First-principles data

rhombohedral Mo2CuBe3 [R-3m]
functional: linear response in PBEsol
electron-phonon mass enhancement parameter λ: 0.40